Computed values

compound; symmetry; method; magnetic moment per atom [μ_B/atom]
YCr₄Si₂; P4₂/mnm; DFT-PBE; 0.00